Calculated properties

Formula  Space group  Method  Bulk modulus [GPa]
Mn₂In₂Ge  P-3m1  r2SCAN  61